First-principles data

* TmFe4B (P6/mmm): the free ion's multiplets free-ion μ_eff of the f ion at 300 K 7.6 Bohr magnetons
* Tm2Ni2Cd3 (Cmmm): the free ion's multiplets free-ion μ_eff of the f ion at 300 K 7.6 Bohr magnetons